Calculated properties

According to DFT-HSE06, triclinic FrHS2O7 (P-1, triclinic) has a calculated E_g of 7.24 eV.
According to DFT-HSE06, monoclinic K3Mg2SbO6 (C2/m, monoclinic) has a calculated E_g of 5.02 eV.
According to DFT-HSE06, monoclinic MgAs2S4 (C2/m, monoclinic) has a calculated E_g of 1.07 eV.
According to DFT-HSE06, hexagonal C3H3Br2Cu2N3 (P6_3mc, hexagonal) has a calculated E_g of 1.98 eV.